DFT results

compound & symmetry & case & functional & remark & mean atomic volume [Å³ per atom] \\
\hline
GeSb2Se4 & No. 119 & under 4 GPa pressure & DFT (LDA) & - & 23.4 \\
NaMo2O4 & Fd-3m & - & DFT-PBEsol & not the ground state & 12.2 \\